DFT results

Task: estimate the PBE0-D3(BJ)//ωB97X-D3(BJ) result for the pre-reaction complex for the gas-phase abstraction reaction TiCl<sub>4</sub> + CH<sub>3</sub> → TiCl<sub>3</sub> + CH<sub>3</sub>Cl (2S+1 = 2) (remark: not checked against measurements).
Answer: H − H(separated reactants) at 298 K -5.5 kJ/mol

Q: What does PBE0-D3(BJ)//ωB97X-D3(BJ) give for the reactant complex of the gas-phase ligand exchange Cu(Me-amd) + SiH3N(CH3)2 → Cu(N(CH3)2) + SiH3N(C(CH3)(NCH3))(CH3) (singlet; Me-amd: N,N'-dimethylacetamidinate) (remark: not checked against measurements)?
A: The H − H(separated reactants) at 298 K is -118.6 kJ/mol.

Task: estimate the r2SCAN-D4//ωB97X-D3(BJ) result for the product complex of the gas-phase reaction Si(CH3)3(OCH3) + Si(OH)2(OSiH3)2 → Si(CH3)3(OSi(OH)(OSiH3)2) + CH3OH (singlet; second reactant: a molecular model of a geminal silanol; surface modeled: silica) (remark: not checked against measurements).
Answer: H − H(separated reactants) at 298 K -59.0 kJ/mol

Q: What does ωB97M-V//ωB97X-D3(BJ) (ωB97X-V for some structures) give for the reactant complex of the gas-phase oxidative addition MoCp(CO)(NO) + SiH2Cl2 → MoH(SiHCl2)Cp(CO)(NO) (spin multiplicity 1) (remark: not checked against measurements)?
A: The H − H(separated reactants) at 298 K is -74.8 kJ/mol.

Task: estimate the ωB97M-V//ωB97X-D3(BJ) result for an intermediate of the gas-phase ligand exchange RhCp(CO)2 + AlH3 → RhH(CO)2 + AlH2Cp (singlet, with both the old and the new bonds, off the path) (remark: not checked against measurements).
Answer: H − H(separated reactants) at 298 K -53.1 kJ/mol

Q: What does PW6B95-D3(BJ)//ωB97X-D3(BJ) give for the prereaction complex for the ligand exchange CrO<sub>2</sub>Cl<sub>2</sub>(g) + AlH<sub>3</sub>(g) → CrH(O)<sub>2</sub>Cl(g) + AlH<sub>2</sub>Cl(g) (spin multiplicity 1) (remark: not checked against measurements)?
A: The H − H(separated reactants) at 298 K is -47.1 kJ/mol.

Task: estimate the PBE0-D3(BJ)//ωB97X-D3(BJ) result for the reactant complex of the gas-phase ligand exchange ScCp3 + AlH3 → ScHCp2 + AlH2Cp (spin multiplicity 1) (remark: not checked against measurements).
Answer: H − H(separated reactants) at 298 K -70.3 kJ/mol

Task: estimate the ωB97M-V//ωB97X-D3(BJ) result for the product complex of the gas-phase ligand exchange Cu(dmap)2 + SiH2Cl2 → Cu(dmap)Cl + SiH2ClOCH(CH2N(CH3)2)(CH3) (doublet; dmap: 1-dimethylamino-2-propoxide) (remark: not checked against measurements).
Answer: H − H(separated reactants) at 298 K -136.7 kJ/mol

Q: What does PBE0-D3(BJ)//ωB97X-D3(BJ) give for the prereaction complex for the ligand exchange MoF<sub>6</sub>(g) + Al(CH<sub>3</sub>)<sub>2</sub>Cl(g) → MoClF<sub>5</sub>(g) + Al(CH<sub>3</sub>)<sub>2</sub>F(g) (spin multiplicity 1) (remark: not checked against measurements)?
A: The H − H(separated reactants) at 298 K is -22.8 kJ/mol.

Q: What does ωB97M-V//ωB97X-D3(BJ) give for the reactant complex of the gas-phase ligand exchange Cu(iPr-amd) + Al(CH3)2Cl → CuCl + Al(iPr-amd)(CH3)2 (singlet; iPr-amd: N,N'-diisopropylacetamidinate) (remark: not checked against measurements)?
A: The H − H(separated reactants) at 298 K is -236.2 kJ/mol.

Task: estimate the ωB97M-V//ωB97X-D3(BJ) result for the WCl<sub>5</sub>···Si(NH<sub>2</sub>)(OSiH<sub>3</sub>)<sub>3</sub> reactant complex on the gas-phase pathway to W(NH<sub>2</sub>)Cl<sub>4</sub> + SiCl(OSiH<sub>3</sub>)<sub>3</sub> (doublet; second reactant: a molecular model of an amino group on oxide; surface modeled: silicon oxynitride) (remark: not checked against measurements; strong spin-orbit coupling is left out).
Answer: H − H(separated reactants) at 298 K -117.0 kJ/mol

Task: estimate the r2SCAN-D4//ωB97X-D3(BJ) result for the prereaction complex for the ligand exchange MoI<sub>4</sub>(g) + Al(CH<sub>3</sub>)<sub>3</sub>(g) → Mo(CH<sub>3</sub>)I<sub>3</sub>(g) + Al(CH<sub>3</sub>)<sub>2</sub>I(g) (triplet spin state) (remark: not checked against measurements).
Answer: H − H(separated reactants) at 298 K -18.3 kJ/mol

Task: estimate the ωB97M-V//ωB97X-D3(BJ) result for the product complex of the gas-phase ligand exchange Rh(acac)(cod) + Si2H6 → RhH(cod) + CH3C(O)CHC(CH3)OSiH2SiH3 (singlet; acac: acetylacetonate, cod: 1,5-cyclooctadiene) (remark: not checked against measurements).
Answer: H − H(separated reactants) at 298 K -49.1 kJ/mol

Task: estimate the PW6B95-D3(BJ)//ωB97X-D3(BJ) result for the product complex of the gas-phase ligand exchange SiHCl3 + Al(N(CH3)2)3 → SiHCl2N(CH3)2 + Al(N(CH3)2)2Cl (spin multiplicity 1) (remark: not checked against measurements).
Answer: H − H(separated reactants) at 298 K -168.1 kJ/mol

Q: What does r2SCAN-D4//ωB97X-D3(BJ) give for an intermediate of the gas-phase reaction Hf(CH3O)3Cp + HOSiH2OSiH2OH → Hf(OSiH2OSiH2OH)(CH3O)3 + CpH (singlet, whose only reacting bonds are the old H-O and the new Hf-O and the new H-C; path: direct proton transfer from the second OH; second reactant: a molecular model of a pair of neighbouring silanols; surface modeled: silica) (remark: not checked against measurements)?
A: The H − H(separated reactants) at 298 K is -71.5 kJ/mol.

Q: What does r2SCAN-D4//ωB97X-D3(BJ) give for the product complex of the gas-phase protolysis RhCl(CO)2 + HI → RhI(CO)2 + HCl (singlet) (remark: not checked against measurements)?
A: The H − H(separated reactants) at 298 K is -101.5 kJ/mol.